At the vdW-DF-cx level, KRb2AgCr2O8 (space group #164) (remark: doubtful) shows an effective mass of electrons of 5.09 m_e.

At the r2SCAN level, YScNb2O8 (space group #3) (remark: doubtful) shows an effective mass of electrons of 2.25 m_e.

At the PBE level, an ultrathin sheet of WSeTe (space group #186) (3 layers thick) (remark: doubtful: the gap is so narrow that the bands may be inverted) shows an effective mass of electrons of 0.54 m_e.

At the PBE level, MgZnSi2O6 (space group #146) shows an effective mass of electrons of 0.37 m_e.

At the revPBE level, SrMgAlTaO6 (space group F-43m) shows an effective mass of electrons of 0.38 m_e.

At the LDA level, an ultrathin sheet of InS (space group #194) (1-layer) shows an effective mass of electrons of 0.22 m_e.

At the PBE+D3(BJ) level, an ultrathin sheet of tetradymite-type Bi2Te2Se (space group #166) (2 layers thick) shows an effective mass of electrons of 0.08 m_e.

According to PBE, K2H4PN (space group #6) has an effective mass of electrons of 0.44 m_e.

According to PBEsol, Hf2Si3GeN8 (space group Cm) has an effective mass of electrons of 0.38 m_e.

At the PBEsol level, SbVO4 (space group #125) (remark: doubtful: the gap is so narrow that the bands may be inverted) shows an effective mass of electrons of 0.73 m_e.

According to BLYP+D3(BJ), Na3AgO (space group #221) has an effective mass of electrons of 0.19 m_e.

According to PBEsol+D3(BJ), In2Ga6P6SbAs (space group #1) has an effective mass of electrons of 0.07 m_e.

At the LDA level, YSc2AlO6 (space group #146) shows an effective mass of electrons of 1.61 m_e.

At the AM05 level, Ti4PdPt3Si4 (space group #215) shows an effective mass of electrons of 0.52 m_e.

According to PBEsol, rock-salt BaS (space group Fm-3m) has an effective mass of electrons of 0.42 m_e.

According to LDA, CsRbPdHgI6 (space group #119) has an effective mass of electrons of 0.44 m_e.